First-principles data

Compound, Symmetry, System, Functional, Remark, E_ad for H₂O adsorption [eV]
Al₂BaO₄(0001) surface, "P6₃/mcm, no. 193", -, r²SCAN, -, -1.13
two-layer pseudowollastonite (CaO₃Si), -, (101̄) facet, r²SCAN, -, -1.21
sapphire (Al₂O₃), -, (0001) facet, r²SCAN, with the H2O split, -1.69